compound & system & functional & remark & log10(r$_{net}$ / s⁻¹) per site at 250 °C, competing reactions neglected & log10(r$_{net}$ / s⁻¹) per site at 400 °C, competing reactions neglected & log10(r$_{net}$ / s⁻¹) per site at 550 °C, competing reactions neglected \\
\hline
amorphous Si$_{3}$N$_{4}$ with 4.3 NH$_{2}$ and 4.3 NH per 100 Å² of surface & reaction [C4H7O2]* + MoO2Cl2 → Cl* + [C4H7O2]MoO2Cl at a full inhibitor layer of butanoic acid (bound by nPrCOOH + NH2* → C4H7O2* + NH3; 4.3 per nm²), 1.16 nm² supercell, gas pressure 10 Pa & transition-state theory on HSE06-D3(BJ)//r2SCAN+rVV10 & not checked against measurements; a higher saddle may lie on the way; from a constrained structure, not a true saddle; its edge-sharing tetrahedra may be unusually reactive; one patch of a glass that a learned potential made; other bonds change too; the slab has a lower form; the true top may be higher; with estimated vibrations & -22.4 & -17.5 & -14.4 \\